Nb3Bi (Pm-3n)
functional: r2SCAN
near-Fermi-level density of states (DOS, window half-width ≈ 0.4 eV): 0.510 states/eV per atom
Voigt–Reuss–Hill shear modulus: 71.96 GPa
Hill-averaged Young's modulus: 188.9 GPa
elastic stiffness constant C11: 307.6 GPa
elastic stiffness constant C12: 98.15 GPa
elastic stiffness constant C44: 55.76 GPa

monoclinic CaAs3 (C2/m, no. 12)
functional: optB88-vdW
near-Fermi-level density of states (DOS, window half-width ≈ 0.4 eV): 0.145 states/eV per atom

Nb3Mo3C5N (P31m), Bi substituting for Nb, 11.1% Bi
functional: PBEsol
near-Fermi-level density of states (DOS, window half-width ≈ 0.4 eV): 0.432 states/eV per atom

orthorhombic NbZrN2 (Pmma, no. 51), neutral missing N atom (VN) (next to 2 Nb and 4 Zr), supercell of 32 atoms
functional: PBE
near-Fermi-level density of states (DOS, window half-width ≈ 0.4 eV): 0.406 states/eV per atom

WSiC2 (P3m1), Al substituting for Si (site 1 of 2), 1 in 8
functional: PBEsol
near-Fermi-level density of states (DOS, window half-width ≈ 0.4 eV): 0.323 states/eV per atom

rock-salt AlAs (Fm-3m), Cd substituting for Al, 1 in 16
functional: r2SCAN
near-Fermi-level density of states (DOS, window half-width ≈ 0.4 eV): 0.353 states/eV per atom

hexagonal AlCrMoC (P63mc, no. 186), neutral missing Cr atom (VCr), supercell of 32 atoms
functional: PBEsol
near-Fermi-level density of states (DOS, window half-width ≈ 0.4 eV): 0.651 states/eV per atom

monoclinic Sn5Si4C3 (Cm, no. 8)
functional: PBE
remark: doubtful
near-Fermi-level density of states (DOS, window half-width ≈ 0.4 eV): 0.267 states/eV per atom

rhombohedral NbTa2HfC3 (R3m, no. 160), neutral missing Hf atom (VHf), supercell of 28 atoms
functional: PBE
near-Fermi-level density of states (DOS, window half-width ≈ 0.4 eV): 0.388 states/eV per atom

tetragonal AlTlNi6N2 (P4/mmm, no. 123), Zn at the Ni position (ZnNi) (12-fold site), 16.7% Zn-doped
functional: PBE
near-Fermi-level density of states (DOS, window half-width ≈ 0.4 eV): 0.623 states/eV per atom

orthorhombic NbTiBa2O6 (Cmmm, no. 65), N at the O position (NO) (next to 2 Ti), 1 of 18 replaced
functional: r2SCAN
near-Fermi-level density of states (DOS, window half-width ≈ 0.4 eV): 0.191 states/eV per atom

tetragonal NiCo2Fe3 (P4/mmm, no. 123)
functional: WC
near-Fermi-level density of states (DOS, window half-width ≈ 0.4 eV): 1.027 states/eV per atom
spin polarization near EF: -68.62 %
maximum site-projected spin moment: 2.731 μB

orthorhombic ReW2O9 (Cmmm, no. 65)
functional: optB88-vdW
near-Fermi-level density of states (DOS, window half-width ≈ 0.4 eV): 0.138 states/eV per atom

TiVO4 (P-421m), Bi substituting for V, 1 in 4
functional: r2SCAN
near-Fermi-level density of states (DOS, window half-width ≈ 0.4 eV): 0.144 states/eV per atom
spin polarization near EF: 75.28 %
net spin magnetisation per cell: 2.001 μB
maximum site-projected spin moment: 1.003 μB

Li2AgBi (F-43m)
functional: AM05
near-Fermi-level density of states (DOS, window half-width ≈ 0.4 eV): 0.094 states/eV per atom

trigonal Al2NbTi3C2 (P3m1, no. 156), neutral missing Al atom (VAl) (next to 6 Al, 3 Nb and 3 Ti), supercell of 32 atoms
functional: PBE
near-Fermi-level density of states (DOS, window half-width ≈ 0.4 eV): 0.478 states/eV per atom

Na6ZnGa2 (C2/m)
functional: r²SCAN+D3(BJ)
near-Fermi-level density of states (DOS, window half-width ≈ 0.4 eV): 0.395 states/eV per atom

triclinic VNb2TaO8 (P-1, no. 2)
functional: r2SCAN
near-Fermi-level density of states (DOS, window half-width ≈ 0.4 eV): 0.340 states/eV per atom
spin polarization near EF: 64.68 %
maximum site-projected spin moment: 2.223 μB

cubic ordered Mg0.25Cd0.75O (Pm-3m, no. 221)
functional: PBEsol
near-Fermi-level density of states (DOS, window half-width ≈ 0.4 eV): 0.029 states/eV per atom

orthorhombic PdGe, neutral missing Ge atom (VGe), supercell of 32 atoms
functional: PBEsol
near-Fermi-level density of states (DOS, window half-width ≈ 0.4 eV): 0.296 states/eV per atom

tetragonal PdPt6Li (P4/mmm, no. 123)
functional: PBE
near-Fermi-level density of states (DOS, window half-width ≈ 0.4 eV): 1.070 states/eV per atom

hexagonal InNb4C3 (P63/mmc, no. 194), Zr at the Nb position (ZrNb) (6-fold site), 12.5% Zr-doped
functional: LDA
near-Fermi-level density of states (DOS, window half-width ≈ 0.4 eV): 0.265 states/eV per atom

monoclinic Mo2W2GeSi7 (Pm, no. 6)
functional: PBEsol
near-Fermi-level density of states (DOS, window half-width ≈ 0.4 eV): 0.134 states/eV per atom

trigonal NiCoTiSi6 (P3m1, no. 156), Ru at the Co position (RuCo), 1 of 4 replaced
functional: PW91
near-Fermi-level density of states (DOS, window half-width ≈ 0.4 eV): 0.333 states/eV per atom